Computed values

1. rearranged form of amorphous HfO2 with F, then modified (added HF: 0.8 per nm²), recoil ejection of OH from the surface, recoil group: whole OH, direction: outward normal, O-Hf bonds to surface: 2, depth of group's O below highest atom: 2.52 Å, cell: 1.19 nm², temperature: 0 K: r2SCAN molecular dynamics (remark: not checked against measurements; a learned potential made the glass) outward kinetic energy left to the OH once it has escaped (estimated after a recoil of 11.13 eV) 0.58 eV, outward kinetic energy left to the OH once it has escaped (estimated after a recoil of 11.83 eV) 1.52 eV
2. amorphous Ga2O3 (a-Ga2O3), Ga atom (bonded to 5 O; 3.36 Å from the defect) at an O vacancy with one H 2.6 Å away (charge -1; as H on metal; the missing O was bonded to 4 Ga; the metals nearest to the vacant site are Ga at 1.5 Å, Ga at 1.8 Å, Ga at 2.3 Å, Ga at 2.3 Å and Ga at 3.3 Å): DFT-r2SCAN (remark: such values missed their lab check; a learned potential made the glass; metals trap two of the electrons) quadrupole coupling C_Q of ⁷¹Ga -16.2 MHz, field-gradient asymmetry η 0.06
3. hydroxylated α-Al2O3(0001) (15.3 bridging OH nm⁻²), reaction O-GaMe2* + H2O → O-GaMe(OH)* + CH4 (co-reactant's ligand exchange; following O-H* + GaMe3 → O-GaMe2* + CH4; the grafted Ga is bonded to one O and one OH of the surface), simulation cell of area 1.37 nm²: r2SCAN+rVV10 highest occupied level of the slab (after the step, with any gaseous product gone, relative to vacuum) -6.11 eV, lowest unoccupied level of the slab (after the step, with any gaseous product gone, relative to vacuum) -1.05 eV, change in the cell's outward dipole (after the step, with any gaseous product gone, from the surface before the step) -0.21 e Å
4. rutile (titanium dioxide), substitutional Hg impurity at the Ti site, μ_tot(q = +1) = 1 μB, μ_tot(q = 0) = 0 μB: DFT-r2SCAN (remark: one charge is never the lowest (negative U); depends on the cell's size; such energies were too low in their lab check) vertical emission energy if radiative (electron capture at charge +1) 1.07 eV
5. substitutional Ga on an Hf site near the amorphous HfO2/amorphous InGaZn4O7 interface, distance to interface 2 = 0.4 Å, in a-HfO2, O coordination number 7: DFT-HSE06 (remark: one site in one model; a metastable level; this method missed its lab check; includes rebonding) vertical level above valence band of amorphous InGaZn4O7 (charge 0 to -1) 2.78 eV, relaxation energy after the vertical transition (charge 0 to -1) 1.66 eV, mass-weighted displacement ΔQ between the charge states (0/-1) 9.4 amu^½ Å
6. the aqueous cleavage of the Ge-O bond of GeF3-OSiH3 (a cluster model of SiGe's oxide) by acid hydrolysis with H3O⁺, 3 further explicit waters, etchant at 1 mol/L, associative path: ωB97M-V/SMD//B3LYP-D4 (remark: this method missed its lab check; no saddle was found, so a constrained structure stands in for it) Gibbs energy of the first transition state relative to the separated reactants (Ge-O forms and H transfer, 25 °C) 36.9 kJ/mol
7. the aqueous cleavage of the Si-N bond of Si(NHSiH3)3-NH2 (a cluster model of silicon nitride) by water (helped by H2PO4⁻), 3 further explicit waters, etchant at 1 mol/L, associative path: LC-ωPBE-D3(BJ)/SMD//B3LYP-D4 (remark: this method missed its lab check; another of the molecules may react from a side branch more easily; ωB97M-V's Si-N barriers are far below those from measured etch rates) Gibbs energy barrier at 25 °C (largest rise from the reactants or any minimum reached first) 39.5 kJ/mol, log10 of the Eyring rate per bond in s⁻¹ (25 °C, 1 mol/L of etchant) 5.9
8. missing Ge atom close to the SiO2/Ge(001) heterointerface, 2.0 Å on the Ge side of interface 1, site bonded to 4 Ge atoms: DFT-HSE06 (remark: one site in one model) net spin moment (charge state -3) 1 μB, shortest distance across the vacancy, Ge-Ge (charge state -3) 3.02 Å, largest Hirshfeld spin of one atom, on Ge (charge state -3) 0.16 μB
9. missing O atom with 2 F atoms added, near the boundary of monoclinic HfO2(001) on amorphous SiO2, z = 5.9 Å into m-HfO2, with z = 0 at interface 1: HISS (remark: one site in one model; its depth differs with its charge; not checked against measurements) binding energy (positive if bound) relative to 2 free F atoms (Fermi level at mid-gap of monoclinic HfO2) 9.42 eV, binding energy (positive if bound) relative to 2 free F atoms (Fermi level at the CBM of monoclinic HfO2) 11.47 eV
10. the aqueous cleavage of the Si-O bond of Si(OSiH3)F2-OSiH3 (a cluster model of SiO2) by HF2⁻, 4 further explicit waters, etchant at 1 mol/L, associative path: ωB97M-V/SMD//B3LYP-D4 (remark: this method missed its lab check) electronic energy of the reactant complex relative to the separated reactants -41.0 kJ/mol, electronic energy of the first transition state relative to the separated reactants (Si-F forms) -44.5 kJ/mol, electronic energy of the first intermediate relative to the separated reactants (adduct) -72.0 kJ/mol, electronic energy of the second transition state relative to the separated reactants (Si-F forms and H transfer) -47.4 kJ/mol, electronic energy of the second intermediate relative to the separated reactants (adduct) -86.6 kJ/mol, electronic energy of the third transition state relative to the separated reactants (H transfer) -86.1 kJ/mol
11. surface step Co(CO)3(NO)(ads) → Co(CO)2(NO)(ads) + CO(ads) on Al/Co-terminated CoAl(110) with a preadsorbed CH3 coverage of 4.4 nm⁻², A = 0.91 nm²: harmonic transition-state theory on optB88-vdW//rev-vdW-DF2 (remark: the same calculation in rev-vdW-DF2 missed its lab check on clean surfaces' barriers; the saddle has no imaginary mode on a rigid slab; the layer rearranges into a higher form than its reference, and a lower one may exist; may be too fast, as any rise to the separated fragments isn't counted; further bonds break past the saddle) log10 of the reaction probability per collision from the gas (300 °C, if the layer doesn't block it) 0.0
12. ditungsten carbide (W2C) [P-31m], substitutional Na impurity at the W site: optB86b-vdW on r2SCAN geometries (remark: not checked against measurements) solution energy (against bulk Na and bulk W) 1.85 eV
13. unmodified palladium (111), ordered monolayer of the amine C18H39N (R-NH2 → RNH2*, R = octadecyl), surface density 4.36 molecules per nm², 2 in each cell: rev-vdW-DF2 (remark: not checked against measurements; r2SCAN+rVV10's magnetism here may be an artefact) reaction energy per molecule (from the uncoated surface and the gas, negative if favourable) -2.36 eV, reaction energy per area (from the uncoated surface and the gas, negative if favourable) -10.3 eV/nm², work function of the uncoated surface 5.57 eV
14. Bi-segregated Cu(111)/wz-AlN(000-1) coincidence interface, N-terminated, one solute per 0.72 nm² of interface, lattice-matched at 13:9 surface cells with a 13.9° twist, mismatch strain of -2.2% and -2.2% taken up by AlN: DFT-PBEsol (remark: the same calculation in r2SCAN missed its lab check; an idealized interface, with no sites tried inside the AlN; the cell's two interfaces act on each other across the thin layer; may depend strongly on the coverage; the fracture surfaces are metastable; the conductor would break within itself first; includes a transfer of charge that parted faces wouldn't have) Rice-Wang change in the work of separation per solute atom (negative if embrittling) (solute on the AlN fracture surface) -3.92 eV
15. defect complex of N_O and H near the interface of amorphous SiO2 on amorphous InGaZnO4, depth in a-InGaZnO4 = 3.0 Å, relative to interface 1: DFT-r2SCAN (remark: one site in one model; the glass itself may hold the carrier; the passivant doesn't stay bonded at the defect; includes a wider rearrangement of the stack; an unsure charge correction; the same calculation in HSE06 missed its lab check) transition level above valence band of amorphous InGaZnO4 (+6/0) 1.31 eV
16. bixbyite In2O3 [Ia-3], Mg on In's site next to N on O's site, charge +2, C1 symmetry, atom: the defect's N, with 1 O, 1 Mg and 2 In as neighbours: DFT-r2SCAN on-site force constant (stiffest axis, with all other atoms held) 55.3 eV/Å², on-site force constant (middle axis, with all other atoms held) 4.48 eV/Å², on-site force constant (softest axis, with all other atoms held) 2.84 eV/Å²
17. rhodium silicide (RhSi) [Pnma], migration of the In interstitial, b is the shortest and c the longest lattice vector: DFT-r2SCAN Bader charge of In (at the transition state) 0.59 e, magnetic moment of In (at the transition state) 0 μB, relaxation volume (at the transition state) 29.3 Å³, shortest In-Rh distance (at the transition state) 2.46 Å, shortest In-Si distance (at the transition state) 2.48 Å
18. β-Si3N4(0001) with 6.0 NH2 and 6.0 NH per nm², band of the N-N stretch of NH2 bonded to N (one mode per cell) at the reacting site after the step N-MoF5* + N2H4 → N-MoF4(NHNH2)* + HF (earlier: MoF6 binds at N-H and loses F as HF; one surface proton had also moved), 1.5 nm² cell: rev-vdW-DF2 (remark: the product may have lower forms) mean length of the stretching bonds 1.382 Å
19. Ge(110) surface with its remaining dangling bonds terminated by H, reaction SiF4(g) → SiF3* + F* (dissociative adsorption) at two bonded surface atoms (bare Ge and bare Ge), surface supercell of 1.36 nm²: transition-state theory on HSE06-D3(BJ)//r2SCAN+rVV10 with a ωB97M-V cluster correction (remark: r2SCAN+rVV10 missed its lab check on barriers; a higher saddle may lie on the way) log10 of the rate of crossing the barrier in s⁻¹ (from the gas at 1 Torr, per free site, 300 °C) -3.2, log10 of the rate of crossing the barrier in s⁻¹ (from the gas at 1 Torr, per free site, 400 °C) -2.4, log10 of the rate of crossing the barrier in s⁻¹ (from the gas at 1 Torr, per free site, 500 °C) -1.9, log10 of the rate constant of crossing the barrier in s⁻¹ (from the adsorbed state, 300 °C) 4.6, log10 of the rate constant of crossing the barrier in s⁻¹ (from the adsorbed state, 400 °C) 5.6, log10 of the rate constant of crossing the barrier in s⁻¹ (from the adsorbed state, 500 °C) 6.4
20. Q³ α-cristobalite SiO2(101) surface (4.9 SiOH nm⁻²), band of the Hf-O stretch of OH bonded to Hf (mixed with the bend of OH bonded to Hf; the 3rd highest in wavenumber of 3 such; 2 modes per cell) at the reacting site before the step Hf-O-H* + GaMe3 → Hf-O-GaMe2* + CH4 (earlier: HfCl4 binds at O-H and loses Cl as HCl, then H2O replaces the grafted group's Cl with OH, releasing HCl (three times)), simulation cell of 1.6 nm²: DFT-PBEsol (remark: such values missed their lab check in r2SCAN+rVV10) harmonic wavenumber (intensity-weighted mean) 532 cm-1
21. reaction of Ru(cymene)(chd) with CH3 in the gas phase to form Ru(cyclo[C(C(CH3)2)CHCHC(CH3)CHCH])(chd) + CH4, chd: 1,3-cyclohexadiene, cymene: p-cymene: ωB97M-V//ωB97X-D3(BJ) (remark: this method missed its lab check on activation energies) activation enthalpy at 298 K (from separated reactants, doublet path) 30.5 kJ/mol
22. protonolysis reaction Ti(CH3)Cl3(g) + HI(g) → TiCl3I(g) + CH4(g): transition-state theory with Eckart tunneling on PBE0-D3(BJ)//ωB97X-D3(BJ) (remark: the same calculation in ωB97M-V missed its lab check on rates) log10 of the rate constant in cm³ molecule⁻¹ s⁻¹ (100 °C, high-pressure limit) -20.8, log10 of the rate constant in cm³ molecule⁻¹ s⁻¹ (200 °C, high-pressure limit) -19.3, log10 of the rate constant in cm³ molecule⁻¹ s⁻¹ (300 °C, high-pressure limit) -18.3, log10 of the rate constant in cm³ molecule⁻¹ s⁻¹ (400 °C, high-pressure limit) -17.6
23. gas-phase dissociation AlH2(SMe)⁺ → AlH2 + SMe⁺ (rearranged): ωB97M-V//ωB97X-D3(BJ) (remark: not checked against measurements) dissociation energy at 0 K 2.80 eV
24. a-InGaO (In:Ga = 1:5), O atom (bonded to 3 Ga; 2.58 Å from the defect) at an O vacancy holding two H (charge 0; as two H on metals; the missing O was bonded to 3 Ga; nearest metals Ga at 1.9 Å, Ga at 2.0 Å, Ga at 2.1 Å, Ga at 3.7 Å and Ga at 3.9 Å): DFT-r2SCAN (remark: not checked against measurements; a learned potential made the glass; with the core hole its sign may differ) initial-state O 1s binding-energy shift (relative to its element's mean in the defect-free film) 0.17 eV, initial-state O 1s binding-energy shift (relative to the same atom without the defect) 0.14 eV